Simulation summary

compound & space group & case & method & remark & B$_{0}$ [GPa] \\
\hline
W2CoPt9 & P4/mmm & - & r2SCAN meta-GGA & - & 274 \\
Y-Hf-Ir compound YHfIr$_{2}$ & P4/mmm & - & MACE-MPA-0 (machine-learned potential) & - & 150 \\
titanium molybdenum nitride Ti$_{3}$MoN$_{4}$ & R-3m & - & MACE-MPA-0 (machine-learned potential) & - & 256 \\
Y-Cd-Al compound Y$_{3}$Cd$_{4}$Al$_{2}$ & C2/m & - & PET-OMat-S (machine-learned potential) & - & 63 \\
Sr-Au-Zn-Ga compound SrAuZn$_{2}$Ga & I4mm & - & DFT (PBEsol) & - & 69 \\
Be$_{2}$SbN$_{3}$ & Cmc2$_{1}$ & - & PET-OMat-S (machine-learned potential) & - & 162 \\
AuScO2 & R-3m & - & r2SCAN meta-GGA & - & 150 \\
NbMoIr2Co4 & Cmmm & - & SevenNet-l3i5 (machine-learned potential) & - & 248 \\
Cd-Pt-Al compound CdPt$_{2}$Al & P4/mmm & - & DFT (PBEsol) & - & 178 \\
rhodium silver germanide Rh$_{2}$AgGe & Fm-3m & - & vdW-DF3-opt2 & - & 193 \\
sodium titanium nitride Na$_{2}$TiN$_{2}$ & P-3m1 & constrained to the Cu$_{2}$TiN$_{2}$ lattice & r2SCAN meta-GGA & doubtful: the result may have an error that comes from the set-up or the analysis & 107 \\
Cu4HgSn & C2/m & - & PET-MAD-S 1.6 (machine-learned potential) & - & 107 \\
Cs$_{2}$NiTeO$_{6}$ & P-3m1 & constrained to the Cs$_{2}$PdTeO$_{6}$ lattice & PET-OMAD-S (machine-learned potential) & - & 29 \\
CsHP$_{2}$MoO$_{9}$ & P2$_{1}$/c & - & r2SCAN meta-GGA & - & 21 \\
rubidium lead phosphide RbPbP & P6$_{3}$mc & - & DFT (PBEsol) & - & 25 \\
magnesium tin bromide MgSnBr$_{6}$ & R-3 & - & DFT (PBEsol) & - & 24 \\
Sn6SiC & P3m1 & - & PET-MAD-S 1.6 (machine-learned potential) & - & 50 \\
ordered Sn$_{0.5}$Ge$_{1.5}$O$_{3}$ & R3 & - & r2SCAN+rVV10 & - & 54 \\
Mg-Nb-Ni compound MgNbNi$_{2}$ & Fm-3m & - & PET-OMat-S (machine-learned potential) & - & 144 \\
Hf$_{4}$Si$_{2}$CN & P-3m1 & - & SevenNet-0 (machine-learned potential) & - & 165 \\
CoNi2Sn8 & P-1 & - & DFT (PBEsol) & - & 82 \\
AlGaN2 & P-3m1 & - & optPBE-vdW & - & 230 \\
Mo2W5 & R-3m & on the lattice of Ta2W5 & r2SCAN meta-GGA & - & 265 \\
Mo-Co compound Mo$_{5}$Co & Cmmm & - & MACE-MPA-0 (machine-learned potential) & - & 261 \\